Ag2AlCu3 (space group No. 10), (1 1 0) face, 9.4 Å thin film
functional: DFT-LDA
mean density of states in a window of roughly ±0.2 eV centred on EF: 0.341 states/eV per atom

FeNiTi4 (space group No. 65), (0 1 0) face, 14.3 Å thin film
functional: DFT (PBEsol)
mean density of states in a window of roughly ±0.2 eV centred on EF: 1.139 states/eV per atom
spin polarization P close to the Fermi level: 10.10 %
maximum site-projected spin moment: 0.482 Bohr magnetons